compound	system	method	remark	separation between the Ca under attack and the departing O [Å]	interatomic distance from the attacked Ca center to the F of the reacting molecule [Å]	F–H distance (F from the molecule, H the transferred atom) [Å]	separation between the departing oxygen and the hydrogen being transferred [Å]
non-crystalline CaMgSi2O6	reaction Ca-O + HF → Ca-F + H-O of one molecule with one Ca-O bond, product configuration, at one 2.31 Å Ca–O bond chosen for a low transition state, attacked Ca bonded to 6 O, leaving O bonded to 1 Si and 2 Ca at 108° and 132° to it	r²SCAN+rVV10	a learned potential made the glass; other bonds change too; the molecule falls apart with no barrier; the attacked bond doesn't fully break	2.51	2.28	2.29	1.05